Calculated properties

Formula & System & Theory & Result \\
\hline
ReO3-type scandium(III) fluoride & - & GW (G0W0 from PBE) & calculated band gap 10.76 eV \\
tungsten(IV) telluride & ultrathin sheet, +1.5% uniaxial strain along the shortest lattice vector & SCAN & ionization energy 4.85 eV \\